reduced-density amorphous InGaZnO4 (ρ = 5.24 g cm⁻³), random O atom, no defects
functional: LAK with a full core hole on r2SCAN geometries
remark: such values missed their lab check; a learned potential made the glass
centroid of the O K-edge absorption (over 528 to 548 eV, with 1 eV broadening, calibrated to ZnO's measured peak, mean over the 4 sites where it's bonded to 1 Ga and 2 Zn): 538.57 eV
centroid of the O K-edge absorption (over 528 to 548 eV, with 1 eV broadening, calibrated to ZnO's measured peak, mean over the 3 sites where it's bonded to 2 In and 1 Ga): 538.46 eV
centroid of the O K-edge absorption (over 528 to 548 eV, with 1 eV broadening, calibrated to ZnO's measured peak, mean over the 7 sites where it's bonded to 2 In and 2 Zn): 538.39 eV
centroid of the O K-edge absorption (over 528 to 548 eV, with 1 eV broadening, calibrated to ZnO's measured peak, mean over the 6 sites where it's bonded to 1 In and 2 Ga): 538.48 eV
centroid of the O K-edge absorption (over 528 to 548 eV, with 1 eV broadening, calibrated to ZnO's measured peak, mean over the 13 sites where it's bonded to 1 In, 1 Ga and 1 Zn): 538.42 eV
centroid of the O K-edge absorption (over 528 to 548 eV, with 1 eV broadening, calibrated to ZnO's measured peak, mean over the 3 sites where it's bonded to 1 In, 1 Ga and 2 Zn): 538.54 eV